Simulation summary

a mean-field microkinetic model on rev-vdW-DF2 (worse than guessing on published processes) gives thermal ALD of Cu on Cu(111) from Cu(P(CH3)3)(acac), then HCOOH (doses: 10 Pa for 2 s then 100 Pa for 10 s, with 5 s purges, acac: acetylacetonate) (remark: this model missed its lab check; the model has no sink for the precursor's carbon, so any that stays limits growth; unlimited, CVD-like growth from an endless supply of gas) a net Cu growth per cycle (100 °C) of 30000 atoms/nm².